crystal & symmetry & system & theory & remark & result & measured \\
\hline
scheelite strontium tungstate & - & - & r2SCAN & - & mean linear thermal expansion coefficient at 300 K within the full quasi-harmonic approximation (r2SCAN) 12.8 ppm/K; proportion of the positive part of the thermal expansion coefficient α at 300 K cancelled by phonons with Grüneisen parameter γ < 0, from the r2SCAN functional 1 % & linear thermal expansion coefficient = 10 10⁻⁶/K (scheelite, single crystal, along b) \\
KMo3Te3 & P6_3/m, hexagonal & (31-40) facet & r2SCAN+rVV10 & - & specific surface energy 0.33 J m⁻² & - \\
double perovskite Ba2YSbO6 & - & - & r2SCAN (on a learned potential's structures, which DFT didn't relax again where its forces were small, with any size correction from that potential's own relaxations) & - & interstitial Cu migration barrier along the lowest-energy path 1.269 eV & - \\
Rb2CdSiSe4 & I-42m & - & r2SCAN+rVV10 & - & atomic volume 28.6 Å3/atom & - \\
Ti2CuIn & P4/mmm & (100) surface & r2SCAN+rVV10 & - & specific surface energy 1.86 J m⁻² & - \\
CsSnS3 & P-1, triclinic & - & r2SCAN & - & computed E_g 2.11 eV & band gap = 2.44 eV (triclinic) \\
ZrOsP & P-62m & - & r2SCAN & - & total magnetic moment per atom 0.00 μB per atom & - \\
Li2TcI6 & R-3, rhombohedral & (0001) facet & r2SCAN+rVV10 & - & semilocal EA 5.17 eV; ionisation potential from a semi-local functional 6.36 eV & - \\
wurtzite InSb & P63mc & - & r2SCAN+rVV10 & - & B_0 46 GPa & InSb (F-43m): bulk modulus = 46.5 GPa (300 K, from single-crystal elastic constants) \\
ordered MgTe0.75S0.25 & Pmm2, orthorhombic & - & derived from a search for surface states (r2SCAN+rVV10) & may differ on a face or cut of like energy & bulk bandgap retention at the surface with a semilocal functional 100 % & - \\
Al4SnO7 & Pmn21 & - & HSE06 & - & enthalpy of formation -2.74 eV atom⁻¹ & - \\
praseodymium indate (PrInO3) & Pnma, orthorhombic & - & the study of doping limits (r2SCAN, against HSE06's band edges) & - & depth of the n-type pinning level below the bottom of the conduction band 0.21 eV; p-type doping limit relative to the valence band maximum 0.69 eV & - \\
Sc2TlC & P6_3/mmc, hexagonal & (0001) facet & r2SCAN & - & specific surface energy 1.33 J m⁻² & - \\
PtSi29N40 & P1, triclinic & - & r2SCAN & - & enthalpy of formation -1.16 eV atom⁻¹ & - \\
Ni4Al3Si & Im-3m, cubic & (110) facet, slab: large & RPBE & - & RPBE-calculated oxygen adsorption energy ΔE_O* -0.41 eV & - \\
Fe5Ni4 & I4/mmm, tetragonal & elements: metals & r2SCAN & - & minimum site-exchange energy of two unlike atoms 0.34 eV & - \\